First-principles data

gas-phase ion-pair formation e⁻ + NbCl5(NCMe) → NbCl4(NCMe)⁺ + Cl⁻ + e⁻, NCMe: acetonitrile; PBE0-D3(BJ)//ωB97X-D3(BJ) (remark: not checked against measurements); thermochemical onset at 0 K 6.36 eV
amorphous InGaZnO_x (In/Ga/Zn molar ratio 3/1/2), O atom (of those within 4 Å) whose 1s level changes most at an O vacancy holding two H (charge 0); r2SCAN ΔSCF (remark: not checked against measurements; a learned potential made the glass; some sites include a lasting rearrangement of the glass); avg. ΔBE(O 1s) (8 sites, vs. mean O BE of the defect-free film) -0.09 eV; O 1s chemical shift with respect to the average O 1s binding energy in the defect-free film, lowest of 8 sites -0.64 eV; highest O 1s core-level shift among 8 sites, relative to the mean O 1s binding energy of the defect-free film 0.48 eV; 1σ scatter in ΔE_B(O 1s) over 8 sites 0.39 eV
amorphous form of HfF4, ligand transfer F* + SnCl4 → Cl* + SnFCl3, which hands Cl to a top Hf atom (originally bonded to 6 F), surface unit cell of 1.39 nm²; transition-state theory on HSE06-D3(BJ)//r2SCAN+rVV10 (remark: r2SCAN+rVV10 missed its lab check on barriers; a higher saddle may lie on the way; a lower path may exist; one site of one small amorphous model; the products lie above the transition state); log10 of the reaction rate per free site (s⁻¹) from the gas at 1 Torr and 150 °C 4.0; log10 of the reaction rate per free site (s⁻¹) from the gas at 1 Torr and 250 °C 3.2; log10 of the reaction rate per free site (s⁻¹) from the gas at 1 Torr and 350 °C 2.7; log10 of the unimolecular rate constant in s⁻¹ at 150 °C, adsorbed state to transition state 8.5; log10 of the unimolecular rate constant in s⁻¹ at 250 °C, adsorbed state to transition state 9.2; log10 of the unimolecular rate constant in s⁻¹ at 350 °C, adsorbed state to transition state 9.7
elementary step SiH3CH3* → CH3* + SiH3* on the Si-terminated tetragonal WSi2(112) slab bearing 18.5 W per nm², 1.24 nm² surface supercell; optB88-vdW//rev-vdW-DF2 (remark: the same calculation in rev-vdW-DF2 missed its lab check on clean surfaces' barriers; the layer is metastable; only an estimate, as no saddle converged; it binds differently on the clean surface; further bonds break past the saddle); transition-state destabilization relative to the clean surface, both energies referenced to the gas (positive = less stable) -3.62 eV
hydroxylated (0001) surface of α-Al2O3 with a bridging OH density of 15.3 nm⁻², C atom (bonded to 3 H and N; one of 2 alike) of intact adsorbed AlH3(NEtMe2), at a coverage of 0.73/nm²; HSE06 ΔSCF on r2SCAN+rVV10 geometries (remark: not checked against measurements); core-level C 1s binding-energy shift (relative to C bonded to 3 H and N in gaseous AlH3(NEtMe2)) -1.24 eV
the reaction AlF3* → AlF2* + F* on Al-terminated Al3Ta(110) precovered with 8.6 C per nm², 1.4 nm² cell; RPBE//rev-vdW-DF2 (remark: the surface itself rearranges; the layer rearranges into a lower form than its reference; the layer has a lower arrangement that the search missed; counts from the reactant's rearranged layer; the top may be too high, as its layer is in a higher form than the reactant's; may include a further rebuilding of the surface); reaction barrier measured from the adsorbed reactant 0.64 eV
rock salt AlN with Ga on 4.17% of the cation sites and Y on 4.17% of the cation sites, stress-free, one quasi-random Al44Ga2Y2N48 cell; HSE06 on r2SCAN+rVV10 geometries (remark: this method missed its lab check); calculated energy band gap (counting any defect levels) 5.09 eV
ruthenium aluminide (space group Pm-3m), bismuth diffusing by the vacancy mechanism, substitutional on the Ru site, paired with V_Ru; DFT-r2SCAN (remark: not checked against measurements; may not be converged with the cell's size); solute–vacancy binding enthalpy at 0 K (positive when the pair is bound) 0.33 eV
diamond-structure Ge (Fd-3m) in which V replaces 0.781% of the atoms (N_V = 3.4×10²⁰ cm⁻³), periodically repeated neutral impurity with -43m point symmetry, at the pure host's r2SCAN lattice constants; DFT-r2SCAN (remark: not checked against measurements); mean nearest-neighbour distance of vanadium 2.463 Å; displacement of the V atom from its ideal lattice site 0.00 Å; supercell magnetic moment per dopant atom 2.38 μB; average distance from the original host atom to its nearest neighbors before substitution 2.458 Å
TiSi2 (space group Fddd), dissolved Ir, rich limits set by the pure elements or spontaneous vacancies, ignoring other compounds; DFT-r2SCAN (remark: not checked against measurements); Q_int (equilibrium, Ti-rich, from the most stable site) 2.62 eV; Q_int (equilibrium, Si-rich, from the most stable site) 3.58 eV
molybdenum monocarbide (space group P-6m2), zirconium diffusing by the vacancy mechanism, substitutional on the Mo site, paired with V_Mo; optB86b-vdW on r2SCAN geometries (remark: the same calculation in r2SCAN missed its lab check); Q at fixed vacancy concentration 2.61 eV
m-zirconia, substitutional selenium impurity at the oxygen site, charge +3, spin 1/2, on the O site with 3 Zr at a mean 2.09 Å, about C1 symmetry, nucleus: Zr with 6 O at 2.03 to 2.33 Å and 1 Se at 2.98 Å, 2.98 Å from the atom with the most spin; DFT-HSE06 (remark: this charge is never the stable one); e²qQ/h (⁹¹Zr) -55.6 MHz; η_Q 0.79; local spin population from Voronoi analysis 0.045 electrons; spin-up minus spin-down s occupation in the atom's PAW sphere 0.003 electrons; N_p↑ − N_p↓ in the atom's PAW sphere 0.003 electrons; d-projected spin magnetization within the atom's PAW sphere 0.013 electrons
attack of HF2⁻ on Si(OH)3-OSi(CH3)3 (a cluster representing a silylated oxide or low-κ dielectric film) that breaks the Si–O bond in water, associative pathway, 3 additional explicit waters, etchant concentration 1 mol/L; PBE0-D3(BJ)/SMD//B3LYP-D4 (remark: this method missed its lab check); Gibbs free energy of association of the separated reactants into the reactant complex at 25 °C 5.9 kJ mol⁻¹; G_rel of the Si–F bond-forming, H-transfer transition state TS1 (25 °C, zero at separated reactants) 90.8 kJ mol⁻¹; free energy of the adduct intermediate relative to the isolated reactants at 25 °C 49.3 kJ mol⁻¹; relative Gibbs energy of the post-reaction complex (25 °C, separated reactants as zero) 6.6 kJ mol⁻¹
gas-phase ligand-exchange intermediate for RhCl3 + Al(N(CH3)2)3 → Rh(N(CH3)2)Cl2 + Al(N(CH3)2)2Cl, singlet spin state, old bonds retained alongside the new; ωB97X-D3(BJ) (remark: a ground state's spin is unsure); S_rel (298 K, 1 bar, separated reactants as zero) -211.2 J/(mol K)
the reaction CH3CCH2* → CH3C* + CH2* on Al/Cu-terminated θ-CuAl2(101); harmonic transition-state theory on RPBE//rev-vdW-DF2; log10 of the forward rate constant in s⁻¹ at 200 °C -3.8; log10 of the forward rate constant in s⁻¹ at 300 °C -1.0; log10 of the forward rate constant in s⁻¹ at 400 °C 1.1; log10 of the site-normalized backward rate constant in s⁻¹ at unit coverages, 300 °C 7.3
N(CH3)2* decomposition to CH3NCH2* + H* over Co/Si-terminated CoSi(100) with 12.8 atoms/nm² of predeposited silicon, 1.17 nm² surface supercell; harmonic transition-state theory on RPBE//rev-vdW-DF2 (remark: the surface itself rearranges; the barrier may be too high, as the path starts above the reactants' lowest state); log10 of the site-normalized backward rate constant in s⁻¹ at unit coverages, 300 °C 1.7
a-InGaO (In:Ga = 1:2), O atom (bonded to 1 In and 2 Ga at 1.84 to 2.11 Å) (the lower in coupling of 2 such), defect-free quenched configuration #7; DFT-r2SCAN (remark: such values missed their lab check; a learned potential made the glass); ¹⁷O quadrupolar coupling constant C_Q 4.03 MHz; asymmetry parameter η of the electric field gradient tensor 0.29
gaseous MoSF4, name: tetrafluorosulfidomolybdenum; binary-encounter-Bethe (BEB) theory on G0W0 levels//ωB97X-D3(BJ) (remark: not checked against measurements); σ_max (total electron-impact ionization) 11.9 Å²; electron impact energy at maximum σ_ion 100 eV
RhF6 + H2O2 → Rh(OOH)F5 + HF (gas-phase protonolysis); r2SCAN-D4//ωB97X-D3(BJ) (remark: the same calculation in ωB97M-V missed its lab check on activation energies; part of the path wasn't followed, so the barrier may be higher); transition-state enthalpy relative to the free reactants at 298 K for the quartet pathway -29.4 kJ mol⁻¹
monoclinic HfO2 (space group P21/c), In on Hf's site next to interstitial Li, charge -1, spin 1/2, about C1 symmetry, nucleus: Hf with 7 O at 2.04 to 2.24 Å, 3.6 Å from the atom with the most spin; r2SCAN on HSE06 geometries (remark: this charge is never the stable one); local spin population from Voronoi analysis 0.011 electrons
SiH2I2 on clean GaAs(110), intact molecule, surface coverage 0.74 nm^-2; r2SCAN+rVV10 (remark: at best metastable, as a reacted form is lower in r2SCAN+rVV10); adsorbate charge state from Bader charge analysis (net charge, electron gain negative) 0.09 e; adsorption-induced vacuum level shift -0.66 eV
amorphous InGaZnO_x (In/Ga/Zn molar ratio 2/1/2), O atom (bonded to 2 In and 2 Zn; 3.89 Å from the defect) at an O vacancy (charge 0; the missing O was bonded to 2 Ga and 1 Zn; nearest metals Ga at 1.3 Å, Zn at 1.9 Å, Ga at 2.7 Å, Zn at 2.8 Å and In at 3.4 Å); DFT-r2SCAN (remark: not checked against measurements; a learned potential made the glass; includes a lasting rearrangement of the glass; with the core hole its sign may differ); O 1s binding energy shift in the initial-state approximation, relative to the O mean in the pristine film -0.76 eV; ΔE_B(O 1s, initial state) with respect to the same site in the defect-free cell -0.13 eV
K interstitial in a-Ta75Si25, geometry-optimized from the largest cavities, site average; DFT-r2SCAN (remark: a learned potential made the glass); QTAIM charge of K at the saddle point of the hop with the smallest migration barrier 0.41 e; Bader atomic volume of K at the saddle point of the lowest-barrier jump 13.7 Å^3; atomic magnetic moment of K at the saddle of the minimum-barrier hop 0 μB; NN distance of K (saddle point, lowest-barrier hop) 2.55 Å
unsupported 6-cation-layer (001) slab cleaved from ferroelectric o-Hf0.5Zr0.5O2 (Pca21), polar axis c, Hf and Zr in alternate planes, with 2 × (O added as a peroxide) on each face per 26 Å² cell, faces named by its polarization as cut; r2SCAN+rVV10 (remark: not checked against measurements; the film left that phase as it relaxed, and what it became depends on the search); mean bond length of peroxide O bound to 1 cation (at the polarization's positive face) 2.02 Å; mean Bader charge of peroxide O bound to 1 cation (at the polarization's positive face) -0.51 e